Computed values

Task: estimate the GFN1-xTB (tight binding) result for face-centered cubic W (remark: doubtful: the cell is unstable against strain in DFT).
Answer: bulk modulus 287 GPa
Experimentally, W (Im-3m) has a bulk modulus of 310 GPa (soft).

Task: estimate the GFN1-xTB (tight binding) result for Co3IrSi4 (R3).
Answer: bulk modulus 170 GPa